With BEEF-vdW against the same mixture, we obtain for BaLaCu4 in P6/mmm (compare: mixture) an E(compound) − E(competing-phase mixture) in BEEF-vdW of -46 meV atom⁻¹.
Calculations on C54 titanium digermanide in Fddd, No. 70 (compare: mixture) with BEEF-vdW against the same mixture yield an E(compound) − E(competing-phase mixture) in BEEF-vdW of 21 meV atom⁻¹.
Calculations on tetragonal As1 Co2 P2 Rh4 in I4mm, No. 107 (compare: mixture) with BEEF-vdW against the same mixture yield an E(compound) − E(competing-phase mixture) in BEEF-vdW of 46 meV atom⁻¹.
Calculations on AcCuC in C2/m (compare: mixture) with BEEF-vdW against the same mixture yield an E(compound) − E(competing-phase mixture) in BEEF-vdW of 56 meV atom⁻¹.
With BEEF-vdW against the same mixture, we obtain for triclinic O6 Pb1 Sn1 Ti2 in P-1, No. 2 (compare: mixture) an E(compound) − E(competing-phase mixture) in BEEF-vdW of -44 meV atom⁻¹.
Calculations on cubic Bi1 Pd2 Y1 in Fm-3m, No. 225 (compare: mixture) with BEEF-vdW against the same mixture yield an E(compound) − E(competing-phase mixture) in BEEF-vdW of 39 meV atom⁻¹.